First-principles data

- MgO (P42/mnm): GGA-PBEsol total energy per atom referenced to the wurtzite (B4) structure 26.42 meV per atom